First-principles data

Q: What does r2SCAN meta-GGA give for polar orthorhombic (Pca21) HfO2 ((111) film at 0% biaxial strain, uniform polarization reversal with the polar and spacer layers swapping roles) (remark: the same calculation in r2SCAN+rVV10 missed its lab check; another path to the same state is lower; real films switch at far lower fields)?
A: The forward intrinsic coercive field (maximum-slope estimate from the switching path) is 14.4 MV/cm and the intrinsic coercive field for backward switching, from the steepest slope of the energy path is 14.5 MV/cm.

Task: estimate the HSE06-D3(BJ)//r²SCAN+rVV10 result for the reaction SiH2Cl* + H* → SiH2* + HCl(g) (elimination from an adsorbed fragment; the group's Cl leaves with the other site's H, and its Si atom bonds to that site) at neighbouring atoms of two dimers in one row (Si-SiH2Cl and Si-H) on otherwise H-passivated Si(001)-2×1 surface (2.36 nm² supercell) (remark: not checked against measurements).
Answer: E$_{rxn}$ to fully separated products 2.04 eV, reaction energy, final state = products on the surface before desorption 1.79 eV and energy of desorption of the gaseous product 0.24 eV

Q: What does r2SCAN meta-GGA give for a Ga atom (neighbours O at 1.83, 1.85, 1.90 and 1.90 Å; nearest metal Zn at 3.01 Å; 4.36 Å from the defect) at an O vacancy (charge +1; the missing O was bonded to 2 In, 1 Ga and 1 Zn; nearest metals In at 2.0 Å, Zn at 2.2 Å, Ga at 2.3 Å, In at 2.8 Å and Zn at 3.2 Å) in InGaZnO$_{4}$ in the amorphous state (remark: not checked against measurements; a learned potential made the glass; it may ionize in a larger cell; this method's Ga and In couplings were 30 to 70% too small in two measured radicals; the isotropic part lacks core polarization; this form is never the stable one in HSE06)?
A: The isotropic hyperfine coupling a$_{iso}$ of gallium-69 is 142 MHz, the principal ⁶⁹Ga hyperfine coupling constant of smallest magnitude is 138 MHz, the intermediate-magnitude ⁶⁹Ga A-tensor principal component is 138 MHz and the ⁶⁹Ga HFC tensor principal value of greatest magnitude is 150 MHz.

Task: estimate the r²SCAN+rVV10 result for the ligand transfer O* + CF4 → O-CF3* + F*, which hands F to a top Al atom (originally bonded to 3 O) on adsorbate-free α-Al$_{2}$O$_{3}$(0001) (1.37 nm² supercell) (remark: not checked against measurements; other bonds change too).
Answer: reverse reaction barrier 3.75 eV

Task: estimate the r²SCAN + transition-state theory with r²SCAN vibrations result for interstitial Al in OsAl intermetallic (space group Pm$\bar{3}$m, no. 221) (remark: this method missed its lab check on diffusion in compounds; a lower path may exist; uses lower magnetic states in which it wasn't relaxed).
Answer: log10 D$_{d}$ (D$_{d}$ in cm²/s, diffusivity of the defect itself, T = 300 °C) -6.0

Q: What does rev-vdW-DF2 with HSE06 band edges give for Zn-site C in zinc monoxide (μ$_{i}$ = μ$_{i}$(pure element) for every species) (remark: not checked against measurements)?
A: The defect formation energy E^f for a mid-gap Fermi level is 1.95 eV and the defect charge state q (E$_{F}$ at midgap) is 2 e.

Task: estimate the r²SCAN+rVV10 result for a surface Ta atom (bonded to 5 N, and to Si of the adsorbate; 0.6 Å below the adsorbate-free surface's top heavy atom) beside reacted SiHCl3 (split into Cl2HSi (on Ta) and Cl (on Ta)) on clean (100) facet of the cubic polymorph of TaN (distorted structure) (coverage 0.65 × 10¹⁴ cm⁻²) (remark: the thin slab distorts; the surface is metastable, as it has a lower form; other products may be lower).
Answer: Ta-N bond length (min) 2.19 angstrom, distance from Ta to its farthest bonded N neighbor 2.30 angstrom and d(Ta–Si_ads) 2.60 angstrom

Task: estimate the RPBE ΔSCF on r²SCAN+rVV10 geometries result for a surface Ni atom (bonded to 4 Si, and to Mg of the adsorbate; level with the adsorbate-free surface's top heavy atom) beside intact adsorbed MgCp2 on pristine NiSi(010) in the Pnma setting with b as the smallest lattice parameter (coverage 0.89 × 10¹⁴ cm⁻²) (remark: its lab check passed, but had no case like this; the thin slab distorts; the surface is metastable, as it has a lower form; partly dissociated, with a bond stretched by over 18%; at best metastable, as a reacted form is lower).
Answer: Ni 2p3/2 CLS relative to the substrate component -0.67 eV

Task: estimate the B2GP-PLYP-D3(BJ)//ωB97X-D3(BJ) result for the process e⁻ + GeCl(OH)$_{3}$ → GeCl(OH)$_{2}$⁻ + OH (DEA, gas phase) (remark: not checked against measurements).
Answer: thermochemical reaction threshold ΔE(0 K) 1.31 eV

Q: What does rev-vdW-DF2 give for the band of the free N-H stretch of hydrogen-bonded NH2 bonded to Hf and Si (one mode per cell) at the reacting site after the step N-HfCl3* + NH3 → N-HfCl2(NH2)* + HCl (earlier: HfCl4 binds at N-H and loses Cl as HCl) on β-Si$_{3}$N$_{4}$(0001) with NH$_{2}$ and NH coverages of 6.0 and 6.0 nm⁻² (1.5 nm² surface cell) (remark: the product may have lower forms)?
A: The mean length of the bonds involved in the stretch is 1.030 angstrom.

Task: estimate the PBEsol + Boltzmann transport with a constant mean free path result for strontium nickel germanide (SrNiGe) (space group Pnma, no. 62) (DFT-r2SCAN optimised structure, b$_{0}$ < a$_{0}$ < c$_{0}$) (remark: the same calculation in r2SCAN missed its lab check; so anisotropic that a polycrystal's value can lie far from the mean).
Answer: single-band carrier concentration at 295 K from the absolute value of the mean R$_{H}$ 1.92 ×10²² cm⁻³ and Hall mobility per nm of mean free path at 295 K 1.35 cm²/(V s)

Q: What does r²SCAN+rVV10 give for orthorhombic Pca2_1 HfO$_{2}$ with Y and Ce on 12.5% and 6.25% of the cation sites and compensating V_O on 3.12% of the O sites (relaxed lattice parameters and positions (zero stress), one Hf$_{26}$Y$_{4}$Ce$_{2}$O$_{62}$ SQS, no configurational averaging) (remark: the polar phase is strongly distorted)?
A: The mean Bader net atomic charge on yttrium is 2.25 e, the mean Bader net atomic charge on hafnium is 2.73 e, the mean Bader net atomic charge on cerium is 2.41 e and the mean Bader net atomic charge on oxygen is -1.37 e.

Task: estimate the r2SCAN meta-GGA result for Si (Fd-3m) with Ge on 1.85% of the Si sites (9.2×10²⁰ cm⁻³) (periodic array of neutral dopants, at the undoped r2SCAN lattice, no spin-orbit coupling) (remark: the same calculation in HSE06 missed its lab check).
Answer: calculated doping-induced band gap change between the host-like band edges -0.006 eV

Q: What does GGA-PBEsol give for WSi$_{2}$ (C11b), (112)[1$\bar{1}$0] symmetric tilt GB, Cu on Si site (one segregated atom for every 0.82 nm² of boundary) (remark: not checked against measurements)?
A: The segregation energy at the most stable site, relative to a substitutional site in bulk WSi$_{2}$ (negative = favorable segregation) is -0.46 eV.

Task: estimate the r²SCAN+rVV10 result for the NF$_{3}$/Ge(100) adsorption system, bare p(2×2) substrate with buckled dimers (0.78 intact molecules per nm²) (remark: at best metastable, as a reacted form is lower in r2SCAN+rVV10).
Answer: Q$_{Bader}$(adsorbate), net -0.02 e and ΔE$_{vac}$ on adsorption -0.17 eV

Task: estimate the GGA-PBEsol result for the AlN(10$\bar{1}$0)-supported Ni_3 cluster (bare support) (minimum-energy configuration found, non-reacted with the surface) (remark: the same calculation in r2SCAN+rVV10 missed its lab check; a cluster changed between flat and heaped in this method; the heaped form may be barely stable, or a saddle).
Answer: energy gain per atom on clustering of isolated adatoms (positive if clustering is favourable) 0.76 eV, energy to remove one atom from the cluster as an isolated adatom 1.18 eV, excess energy per atom relative to the bulk metal 1.36 eV and E$_{b}$/n relative to isolated gas-phase atoms (positive = bound) 4.10 eV

Task: estimate the rev-vdW-DF2 result for Ni(tmeda) adsorbed on Si-terminated NiSi2(111) (tmeda: tetramethylethylenediamine) (remark: this method missed its lab check).
Answer: formation energy relative to Ni(s), CH$_{4}$(g), NH$_{3}$(g) and H$_{2}$(g) 3.86 eV

Task: estimate the transition-state theory on optB88-vdW//r²SCAN+rVV10 result for the reaction Ru(C6H6)(chd) → Ru(C6H6)* + chd (Ru(C6H6)(chd) = (benzene)(1,3-cyclohexadiene)ruthenium) on amorphous MoO$_{3}$ slab with a surface OH density of 4.1 per nm², modeling the native oxide on molybdenum (in-plane cell area 1.46 nm², pressure of the gas 10 Pa) (remark: r2SCAN+rVV10 missed its lab check on sticking probabilities; a lower path may exist; an upper limit; from a constrained structure, not a true saddle; one patch of a glass that a learned potential made; with estimated vibrations).
Answer: base-10 logarithm of the unimolecular rate constant from the adsorbed state in s⁻¹ at 250 °C -2.9

Q: What does GGA-PBEsol give for the band of the bend of OH bonded to Si (the highest in wavenumber of 3 such; one mode per cell) at the reacting site after the step O-H* + Si(nPr)(OMe)3 → O-Si(nPr)(OMe)2* + MeOH on α-cristobalite SiO$_{2}$(101) surface with 4.9 single silanol groups per nm² (1.6 nm² surface cell) (remark: such values missed their lab check in r2SCAN+rVV10; the product may have lower forms)?
A: The harmonic vibrational wavenumber ν̃ is 1067 1/cm.

Task: estimate the r²SCAN+rVV10 result for the reaction Ru(EtCp)2 → C14H17Ru* + H* (dissociative adsorption) on bare Ru(0001) surface (1.01 nm² supercell) (remark: not checked against measurements).
Answer: adsorption energy before reaction, E(adsorbed) − E(separated) -1.80 eV, energy change on going from the separated reactants to the product -1.73 eV and reaction energy for the lowest-energy site found, from separated reactants to product -1.80 eV

Q: What does RPBE//rev-vdW-DF2 give for the reaction SiCl(CH3)2* → SiClCH3* + CH3* on Ni(111) (remark: not checked against measurements)?
A: The ΔE$_{rxn}$ (species adsorbed separately) is 0.17 eV.

Task: estimate the ωB97M-V//ωB97X-D3(BJ) result for the gas-phase dissociative electron attachment e⁻ + InMe(SMe) → In(SMe) + CH3⁻ (remark: not checked against measurements).
Answer: thermochemical reaction threshold ΔE(0 K) 0.85 eV

Task: estimate the r²SCAN ΔSCF on r²SCAN+rVV10 geometries result for a Br atom (bonded to Mg of the surface; accepting an H bond from O) of reacted HBr (split into Br (on Mg) and H (on O)) on bare, unpassivated (100) MgO (coverage 0.71 × 10¹⁴ cm⁻²) (remark: its lab check passed, but had no case like this; other products may be lower).
Answer: E$_{B}$(Br 3d5/2) (adsorbate-free surface E$_{vac}$ = 0, calibrated to one experimental line) 72.40 eV

Task: estimate the r²SCAN+rVV10 result for layered hexagonal (held flat) GaN with La on 33.3% of the cation sites (stress-free, one quasi-random Ga32La16N48 cell).
Answer: volume per cation site 29.65 Å³ and axial ratio c/a 1.493

Q: What does r2SCAN meta-GGA give for an O atom (bonded to 1 In and 2 Ga; 2.95 Å from the defect) at an O vacancy (charge 0; the missing O was bonded to 2 In, 1 Ga and 1 Zn; nearest metals In at 1.4 Å, Ga at 1.7 Å, Zn at 2.5 Å, In at 2.5 Å and In at 3.7 Å) in amorphous In-Ga-Zn oxide (In:Ga:Zn = 3:1:1) (remark: such values missed their lab check; a learned potential made the glass)?
A: The ¹⁷O quadrupole coupling constant (C_Q) is 5.20 MHz and the EFG asymmetry parameter η is 0.40.

Task: estimate the RPBE//rev-vdW-DF2 result for *MoF$_{5}$ → *MoF$_{4}$ + *F over Mo(110) (remark: this method puts whole depositions too far uphill).
Answer: ΔE$_{rxn}$ (species adsorbed separately) -0.44 eV

Q: What does r²SCAN+rVV10 give for antipolar orthorhombic (Pbca) HfO2 with La on 12.5% of the cation sites, Ge on 6.25% of the cation sites and compensating vacancies on 3.12% of the O sites (stress-free, one quasi-random Hf26La4Ge2O62 cell) (remark: not checked against measurements)?
A: The minimum pseudocubic lattice parameter is 5.063 angstrom, the length of the middle pseudocubic axis is 5.124 angstrom and the longest cell edge in the pseudocubic setting is 5.266 angstrom.

Task: estimate the transition-state theory on rev-vdW-DF2//r²SCAN+rVV10 result for tricarbonyl(trimethylenemethane)ruthenium adsorbed on a full inhibitor layer of benzotriazole (bound by benzotriazole → C6H4N3* + ½ H2; 4.7 per nm²) on pristine Cu(111) (in-plane cell area 1.48 nm², pressure of the gas 10 Pa) (remark: not checked against measurements; with estimated vibrations).
Answer: log10(θ) at adsorption-desorption equilibrium for the intact molecule, 250 °C, reactions ignored -11.0

Task: estimate the harmonic transition-state theory on rev-vdW-DF2 result for the CH$_{2}$* + O* → CH* + OH* step on the (0001) surface of Co (remark: this method missed its lab check on barriers).
Answer: log10 of the site-normalized forward rate constant in s⁻¹ at unit coverages, 200 °C 2.4, log10 of the site-normalized forward rate constant in s⁻¹ at unit coverages, 300 °C 4.3, log10 of the site-normalized forward rate constant in s⁻¹ at unit coverages, 400 °C 5.6 and common logarithm of the rate constant of the back reaction in s⁻¹ per site, at 300 °C and unit coverages 4.0

Task: estimate the PBE0-D3(BJ)/SMD//B3LYP-D4 result for the aqueous cleavage of the Si-F bond of Si(SiH3)3-F (a cluster model of silicon after a halogen's etch) by water (helped by NH4⁺) (3 further explicit waters, etchant at 1 mol/L, direct path with no adduct) (remark: this method missed its lab check).
Answer: maximum Gibbs energy rise from the reactants or any minimum to a later transition state at 25 °C 81.1 kJ mol⁻¹ and base-10 logarithm of the per-bond Eyring rate in s⁻¹ at 25 °C and an etchant concentration of 1 mol L⁻¹ -1.4

Task: estimate the r²SCAN-D4/SMD//B3LYP-D4 with 12 explicit outer waters result for the substitution of H$_{2}$O in [HfF$_{2}$(H$_{2}$O)$_{6}$]²⁺ by F⁻ to give [HfF$_{3}$(H$_{2}$O)$_{5}$]⁺ in water (remark: the same calculation in ωB97M-V/SMD missed its lab check; the method's mean absolute error on like measurements is 1.9 log units).
Answer: decadic logarithm of the complexation constant at 25 °C 7.9

Q: What does r2SCAN meta-GGA give for Cl on the Ni site at the Σ3 (111)[1$\bar{1}$0] symmetric tilt grain boundary of CsCl-type NiAl (boundary loaded with 7.04 solute atoms per nm²) (remark: the solute changed the boundary's structure; the solute may have parted the grains)?
A: The d$_{min}$(Cl-Al) is 2.31 angstrom, the Bader partial charge on the Cl solute is -0.93 e and the GB expansion along the plane normal, referenced to the clean GB is 2.45 angstrom.